Computed values

DFT (PBE) gives SnNi3CoMn3 in Pmm2 a max. atomic moment of 3.54 μ_B, a μ0M of 1.52 T, an abs((N_↑ − N_↓)/(N_↑ + N_↓)) at EF of 21 % and an energy gain of the FM state over the most stable alternative spin configuration of 2 meV per magnetic atom.